[DFT-PBEsol] Ru4RhPdAg6Zn3Ge2Si (space group P4mm): shear modulus = 61 GPa, Young's modulus = 163 GPa
[DFT-r2SCAN] CuAlTe2 (space group P-4m2): shear modulus = 27 GPa, Young's modulus = 70 GPa
[r2SCAN+U] La2NiIrO6 (space group P21/c): shear modulus = 55 GPa, Young's modulus = 150 GPa
[DFT-r2SCAN] inverse perovskite Nd3InN: shear modulus = 57 GPa, Young's modulus = 138 GPa